Calculated properties

Calculations on F⁻-induced Si–O bond scission in the SiO$_2$ model cluster SiF$_3$-OSiH$_3$ in water (3 additional explicit water molecules, 1 M etchant, associative mechanism) with ωB97M-V/C-PCM//B3LYP-D4 (remark: this method missed its lab check; no saddle was found, so a constrained structure stands in for it; in ωB97M-V/SMD it lies below a neighboring minimum, so is no barrier from that side) yield a G(TS1) − G(separated reactants) for Si–F formation at 25 °C of 32.9 kJ/mol.
With rev-vdW-DF2, we obtain for the loss of one H atom from adsorbed SiH(CH$_3$)$_3$ to the Ir(111) surface, leaving Si(CH$_3$)$_3$* and H*, at a fluorine precoverage of 11.6 atoms per nm² (simulation cell of 1.03 nm² in the surface plane) (remark: this method missed its lab check on clean surfaces' barriers; any barrier to entering the layer is left out) an E$_{TS}$ relative to the gas-phase reactant of -2.15 eV.
Calculations on SiF$_2$/RuSi(110) (CsCl-type, Ru/Si-terminated) with detailed balance with unit sticking on rev-vdW-DF2 (remark: this method missed its lab check on binding energies) yield a log10 k$_{des}$(200 °C) in s⁻¹ of -7.1, a log10 k$_{des}$(300 °C) in s⁻¹ of -3.0 and a log10 k$_{des}$(400 °C) in s⁻¹ of -0.1.
With rev-vdW-DF2, we obtain for the dissociation of adsorbed Mo(CH$_3$C(CH$_2$)(CH$_3$)N)((CH$_3$)$_3$CN) into Mo((CH$_3$)$_3$CN)* and CH$_3$C(CH$_2$)(CH$_3$)N* on Mo(110) (remark: the saddle has no imaginary mode on a rigid slab; the barrier may be too low, as DFT didn't follow the whole path) a Mo–N distance in the transition state, breaking bond of 3.19 Å, a net Bader charge on the adsorbate in the activated complex of -2.00 e and a zero-point vibrational energy correction to the forward reaction barrier of -0.05 eV.
Calculations on an In atom (bonded to 4 O; to 5 O without the defect; 3.79 Å from the defect) at an O vacancy (charge 0; the missing O was bonded to 1 In, 1 Ga and 2 Zn; nearest metals Ga at 1.6 Å, Zn at 1.9 Å, Zn at 2.5 Å, In at 2.5 Å and Ga at 3.5 Å) in a-InGaZnO$_4$ (cooling rate 3 K/ps) with r2SCAN meta-GGA (remark: not checked against measurements; a learned potential made the glass; with the core hole its sign may differ) yield an In 1s XPS binding energy shift (initial-state approximation) referenced to the mean of all In sites in the defect-free film of -0.05 eV and an initial-state chemical shift of the In 1s XPS binding energy from the same atom's defect-free value of 0.09 eV.
Calculations on PdHf$_2$ (I4/mmm) (relaxed using the r2SCAN functional) with LAK + Boltzmann transport with a constant relaxation time (remark: the same calculation in r2SCAN missed its lab check on Hall coefficients for a constant mean free path) yield a normal Hall coefficient at 295 K (low field along a, negative for n-type conduction) of 2.44 ×10⁻¹⁰ m³/C, an ordinary part of the weak-field Hall coefficient at 295 K for H//c (R$_H$ < 0 if electron-like) of -1.76 ×10⁻¹⁰ m³/C and a 295 K ordinary Hall coeff. (low field, avg. over directions, − for electrons, + for holes) of 1.04 ×10⁻¹⁰ m³/C.
With ωB97X-D3(BJ), we obtain for the gas-phase reaction WF6 + SiH(OSiH3)3 → WHF5 + SiF(OSiH3)3 (second reactant: a molecular model of a hydride; surface modeled: silica) a newly formed W–H bond distance in product 1 of 1.71 Å, a Mayer bond order of the new W-H bond in the first product of 0.95, a partial atomic charge (Hirshfeld) on W in product 1 of 0.91 e, a Si-F distance (new bond, second product) of 1.58 Å, a MBO(Si–F) for the new bond in the second product of 1.22 and a reaction-site Si charge in product 2 (Hirshfeld partitioning) of 0.63 e.
With DFT (PBEsol), we obtain for Hf-alloyed anatase TiO$_2$ with 1 Hf on the Ti sublattice per 8 formula units ((001) film coherently strained by 0% in plane, P$\bar{4}$2m, undistorted anatase frame with a ≤ b, monodomain at 0 K and fixed strain) (remark: the same calculation in r2SCAN+rVV10 missed its lab check) a Tr(ε$_{static}$)/3 of 65.9, a static dielectric constant perpendicular to the film of 26.6, an ε$_s$ along a of 85.5, a static permittivity in the b direction of 85.5 and a zero-frequency relative permittivity for E ∥ c of 26.6.
With harmonic transition-state theory on RPBE//rev-vdW-DF2, we obtain for the reaction Ta(N(CH3)2)5* + H* → Ta(N(CH3)2)4* + HN(CH3)2* on Si-terminated TaSi2(10-12) (remark: the saddle is only one stage's, and another may be higher; DFT didn't follow the whole path) a log10 of the site-normalized forward rate constant in s⁻¹ at unit coverages, 200 °C of 6.5, a log10 of the site-normalized forward rate constant in s⁻¹ at unit coverages, 300 °C of 7.5, a log10 of the site-normalized forward rate constant in s⁻¹ at unit coverages, 400 °C of 8.3 and a log10 of the reverse rate constant in s⁻¹ at 300 °C, per site at unit coverages of 4.0.
Calculations on the reaction POF3* → PF2O* + F* on Rh(111) with harmonic transition-state theory on rev-vdW-DF2 (remark: this method missed its lab check on barriers; no saddle, as the path falls straight to the products) yield a log10 of the forward rate constant in s⁻¹ at 200 °C of 12.4, a log10 of the forward rate constant in s⁻¹ at 300 °C of 12.4, a log10 of the forward rate constant in s⁻¹ at 400 °C of 12.5, a log10 of the reverse rate constant in s⁻¹ at 300 °C, per site at unit coverages of 6.4 and a log10 of the fraction of gas-phase collisions with the surface that lead to reaction at 300 °C of -0.5.
With RPBE//rev-vdW-DF2, we obtain for H$_2$O* → OH* + H* on the Si-terminated tetragonal WSi$_2$(112) surface an activation energy from the adsorbed reactant of 0.47 eV and an E$_{TS}$ relative to the gas-phase reactant of 0.34 eV.
Calculations on a Zn atom (bonded to 4 O at 1.94 to 2.10 Å) in a-InGaZnO (In:Ga:Zn = 3:1:2) (no defects, quench #7) with LAK on r2SCAN geometries (remark: such values missed their lab check; a learned potential made the glass) yield a ⁶⁷Zn quadrupole coupling constant (C_Q) of 17.3 MHz.
With DFT (PBEsol), we obtain for V_Hf on the Hf-terminated (110) surface of CuAl$_2$-type Hf$_2$Si (terminating atoms displaced, lowest energy found at the periodicity of the truncated bulk) (remark: not checked against measurements; this form of the face wouldn't be stable in equilibrium) an effective formation energy E$_f$,eff at T = 300 °C, referenced to the stoichiometric bulk of 0.69 eV.
With r2SCAN meta-GGA, we obtain for an In atom (neighbours O at 2.11, 2.12, 2.17, 2.18 and 2.22 Å; nearest metal Ga at 3.00 Å; 2.24 Å from the defect) at an O vacancy (charge +1; the missing O was bonded to 4 In; nearest metals In at 2.1 Å, In at 2.2 Å, In at 2.6 Å, In at 2.6 Å and In at 3.7 Å) in a-InGaZnO (In:Ga:Zn = 3:1:1) (remark: a learned potential made the glass; the structure isn't a minimum in HSE06; it may ionize in a larger cell; this form is never the stable one in HSE06) an integrated s spin density within the atom's PAW sphere of 0.027 electrons, an atomic p spin population (PAW sphere) of 0.018 electrons and a d contribution to the atomic spin moment inside the PAW sphere of 0.005 electrons.
With scalar-relativistic LDA, we obtain for a free pair of neutral technetium and tantalum atoms (collision: head-on, energy: CM frame, electronic state: lowest found) (remark: not checked against measurements) a minimum approach distance at an energy of 300 eV of 0.930 Å, a minimum approach distance at an energy of 1000 eV of 0.708 Å and a minimum approach distance at an energy of 3000 eV of 0.523 Å.
With DFT (PBEsol), we obtain for layered hexagonal (held flat) AlN with Y on 16.7% of the cation sites, with the dopants filling adjacent basal planes in turn (stress-free, Al40Y8N48 cell) (remark: the same calculation in HSE06 missed its lab check) a calculated energy band gap (counting any defect levels) of 2.35 eV.
With RPBE//r2SCAN+rVV10, we obtain for the reaction H2Se(g) → SeH* + H* (dissociative adsorption) at two neighbouring rebonded atoms at a step's foot (bare Si and bare Si) on otherwise H-covered Si(001)-2×1 with rebonded SB steps (4.73 nm² cell) (remark: r2SCAN+rVV10 missed its lab check on barriers) an activation barrier from the adsorbed state of -0.08 eV, a transition state energy with respect to the isolated reactants of -0.01 eV, a reverse reaction barrier of 2.53 eV and an overall barrier height, largest energy difference between any state and a later, higher one of 0.07 eV.
Calculations on the gas-phase bond fission of ZrCl$_2$Br$_2$ yielding ZrCl$_2$Br + Br with ωB97M-V//ωB97X-D3(BJ) (remark: not checked against measurements) yield a dissociation energy at 0 K of 4.08 eV.
Calculations on Ge on Si's site next to interstitial H in alpha-quartz SiO2 (P3221) (charge 0, spin 1/2, about C1 symmetry, nucleus: O with 1 Si at 1.62 Å and 1 Ge at 1.80 Å, 1.8 Å from the atom with the most spin) with HSE06 hybrid DFT (remark: this charge is never the stable one) yield an isotropic part of the ¹⁷O hyperfine tensor of -57.7 MHz, an electron–nuclear dipolar coupling constant T for ¹⁷O (A∥ = A$_{iso}$ + 2T) of -19.2 MHz, a C$_Q$(¹⁷O) of -5.32 MHz, an EFG asymmetry (V$_{xx}$ − V$_{yy}$)/V$_{zz}$ of 0.74, a site spin magnetisation (Voronoi-cell integration) of 0.109 electrons and a PAW-sphere s spin population of the atom of 0.007 electrons.
With r2SCAN+rVV10, we obtain for polar Pca2₁ HfO$_2$ with cation-site fractions of 6.25% Y and 6.25% Ta ((001)-oriented film at 0% biaxial strain, single Hf$_{28}$Y$_2$Ta$_2$O$_{64}$ special quasirandom structure) a mean Bader charge on Y atoms of 2.25 e, a mean Bader charge on Hf atoms of 2.73 e, a mean Bader charge on Ta atoms of 3.04 e and a mean Bader charge on O atoms of -1.36 e.
Calculations on an ordered monolayer of the phosphonic acid C8H19O3P (R-PO(OH)2 → RPO3H* + ½ H2, R = octyl) on Co(0001) (clean surface) (coverage 3.17 molecules nm⁻², 1 per surface cell) with r2SCAN+rVV10 on rev-vdW-DF2 geometries (remark: not checked against measurements; uncertain by about 0.2 μB) yield a change in the ferromagnetic slab's spin magnetic moment on monolayer formation of 0.4 μB per molecule.
Calculations on adsorbed CH$_3$C(CH$_2$)CH$_3$ on Al-terminated RuAl(100) with r2SCAN+rVV10//rev-vdW-DF2 (remark: the same calculation in rev-vdW-DF2 missed its lab check) yield a chemisorption or physisorption energy (negative if bound) of -0.66 eV and a formation energy w.r.t. CH$_4$(g) + H$_2$(g) of 3.04 eV.
With rev-vdW-DF2, we obtain for CH3C(CH)N adsorbed on Al/Ni-terminated NiAl(110) a d(C_ads–Ni_surf), shortest of 1.99 Å, a d(C_ads–Al_surf), shortest of 2.27 Å, a d(N_ads–Al_surf), shortest of 1.91 Å, a d(N_ads–Ni_surf), shortest of 2.06 Å, a longest C-H bond length in the adsorbate of 1.11 Å and a max. C-C bond length (adsorbate) of 1.50 Å.
Calculations on layered hexagonal Al$_{0.67}$Sc$_{0.33}$N doped with 8.33 cat% La, held flat (film constrained in plane to the (0001) net of the wurtzite phase, equibiaxial strain -2%, alloy modeled by one Al$_{28}$Sc$_{16}$La$_4$N$_{48}$ SQS) with HSE06 on r2SCAN+rVV10 geometries (remark: not checked against measurements) yield a VBM relative to the wurtzite film's VBM (anion-aligned) of 0.77 eV and a bottom of the conduction band relative to that in the wurtzite film after aligning at the anion sites of -1.010 eV.